crystal, case, functional, remark, result
an isolated pair of neutral Sr and Tc atoms, "lowest electronic state found, relative to the separate atoms", scalar-relativistic LDA, not checked against measurements, interaction energy (1.3 Å apart) 45.50 eV; interaction energy (1.4 Å apart) 27.49 eV; interaction energy (1.5 Å apart) 15.95 eV; interaction energy (1.6 Å apart) 8.644 eV; interaction energy (1.8 Å apart) 1.499 eV; interaction energy (2 Å apart) -0.963 eV
isolated Ne⁰–Re⁰ atom pair, "lowest electronic state found, relative to the separated-atom limit", scalar-relativistic r²SCAN, not checked against measurements, interaction energy (0.6 Å apart) 596.0 eV; interaction energy (0.7 Å apart) 336.6 eV; interaction energy (0.8 Å apart) 200.2 eV